We ran DFT-LDA on Rb<sub>4</sub>PbP<sub>2</sub> in R-3m, No. 166 and found that its softest optical mode frequency at q = 0 (negative if unstable) is -136.0 cm^-1.

We ran r²SCAN+D3(BJ) on Bi<sub>4</sub>As<sub>2</sub>Se<sub>3</sub> in P-3m1, No. 164 (-3% uniaxial deformation along [1-100], cell otherwise fixed) and found that its softest optical mode frequency at q = 0 (negative if unstable) is 20.22 cm^-1.

We ran HSE06 hybrid DFT on SrZnO<sub>2</sub> in Pnma, No. 62 (pressurized to 8 GPa) and found that its softest optical mode frequency at q = 0 (negative if unstable) is 37.29 cm^-1.

When BaIn<sub>2</sub>Sb in P4mm, No. 99 is calculated with HSE06 hybrid DFT, the softest optical mode frequency at q = 0 (negative if unstable) is 57.35 cm^-1.

We ran DFT (PBEsol) on HgIn4As4Se in R3m and found that its softest optical mode frequency at q = 0 (negative if unstable) is 21.68 cm^-1, its lattice thermal conductivity (κ<sub>xx</sub> + κ<sub>yy</sub> + κ<sub>zz</sub>)/3 at room temperature is 3.335 W m⁻¹ K⁻¹, its phonon thermal conductivity perpendicular to the c-axis at room temperature is 4.235 W m⁻¹ K⁻¹ and its κ<sub>l</sub>,avg (300 K, no isotope scattering) is 3.343 W m⁻¹ K⁻¹.

We ran DFT (PBEsol) on Au<sub>3</sub>Sn<sub>2</sub>Pb in R32, No. 155 and found that its softest optical mode frequency at q = 0 (negative if unstable) is 33.23 cm^-1.

When rock-salt InN in Fm-3m (+6.75% shear strain between [110] and [001]) is calculated with optB88-vdW, the softest optical mode frequency at q = 0 (negative if unstable) is 252.9 cm^-1.

We ran DFT (PBEsol) on CsLiNiF6 in P312 and found that its softest optical mode frequency at q = 0 (negative if unstable) is 51.03 cm^-1.

We ran r2SCAN meta-GGA on NiCu5 in P2/m and found that its softest optical mode frequency at q = 0 (negative if unstable) is 102.5 cm^-1.

When LiIn2PS2 in I-4m2 is calculated with DFT (PBEsol), the softest optical mode frequency at q = 0 (negative if unstable) is 58.63 cm^-1, the lattice thermal conductivity (κ<sub>xx</sub> + κ<sub>yy</sub> + κ<sub>zz</sub>)/3 at room temperature is 14.49 W m⁻¹ K⁻¹, the phonon thermal conductivity perpendicular to the c-axis at room temperature is 18.34 W m⁻¹ K⁻¹ and the κ<sub>l</sub>,avg (300 K, no isotope scattering) is 14.58 W m⁻¹ K⁻¹.

When Ti<sub>3</sub>Cu<sub>2</sub> in I4/mmm, No. 139 (in the Zr<sub>3</sub>Cu<sub>2</sub> lattice) is calculated with r2SCAN meta-GGA, the softest optical mode frequency at q = 0 (negative if unstable) is 104.8 cm^-1.

We ran PET-MAD-S 1.6 (machine-learned potential) on Mo<sub>2</sub>O<sub>3</sub> in R-3c, No. 167 and found that its softest optical mode frequency at q = 0 (negative if unstable) is 195.2 cm^-1.

We ran DFT (PBEsol) on BaAu<sub>2</sub>GaGe in I-4m2, No. 119 ((110) in-plane biaxial strain of -1.5%) and found that its softest optical mode frequency at q = 0 (negative if unstable) is 56.36 cm^-1.

When ScAl2N3 in P3m1 (at 12 GPa) is calculated with r2SCAN meta-GGA, the softest optical mode frequency at q = 0 (negative if unstable) is 109.3 cm^-1.

When Sc<sub>2</sub>PBi in P6<sub>3</sub>/mmc, No. 194 (ε<sub>biax</sub> = +1.5% in the (11-20) plane, all other strains zero) is calculated with PET-OMAD-S (machine-learned potential), the softest optical mode frequency at q = 0 (negative if unstable) is 48.85 cm^-1.

We ran PET-OMat-S (machine-learned potential) on CsRbSe in P4<sub>2</sub>/mmc, No. 131 and found that its softest optical mode frequency at q = 0 (negative if unstable) is 34.80 cm^-1.

When Y<sub>2</sub>AuIn in P4/mmm, No. 123 is calculated with DFT (PBEsol), the softest optical mode frequency at q = 0 (negative if unstable) is 69.25 cm^-1.

When Ti<sub>2</sub>TaSi<sub>6</sub> in C222, No. 21 is calculated with PET-OMAD-S (machine-learned potential), the softest optical mode frequency at q = 0 (negative if unstable) is 109.6 cm^-1.

When Ca3MgCu2 in P4/mmm (-0.5% biaxial strain in the (100) plane) is calculated with DFT (PBEsol), the softest optical mode frequency at q = 0 (negative if unstable) is 72.05 cm^-1.

When Mg<sub>3</sub>Cd<sub>3</sub>S<sub>4</sub>Te<sub>2</sub> in P3m1, No. 156 is calculated with r2SCAN meta-GGA, the softest optical mode frequency at q = 0 (negative if unstable) is 23.31 cm^-1.

When YAl<sub>2</sub> in P6/mmm, No. 191 ((0001) in-plane biaxial strain of +1%) is calculated with HSE06 hybrid DFT, the softest optical mode frequency at q = 0 (negative if unstable) is 158.7 cm^-1.

We ran DFT (PBEsol) on V<sub>4</sub>Cr in R-3m, No. 166 ([11-20], [0001] shear strain component = +1.5%) and found that its softest optical mode frequency at q = 0 (negative if unstable) is 217.6 cm^-1.

When 2H-NbSe2 in P63/mmc (+4.5% biaxial strain in the (0001) plane, other dimensions held) is calculated with r²SCAN+D3(BJ), the softest optical mode frequency at q = 0 (negative if unstable) is 15.89 cm^-1.

We ran MACE-MPA-0 (machine-learned potential) on In<sub>3</sub>Al<sub>2</sub>N<sub>2</sub>As<sub>3</sub> in R3m, No. 160 and found that its softest optical mode frequency at q = 0 (negative if unstable) is 33.91 cm^-1.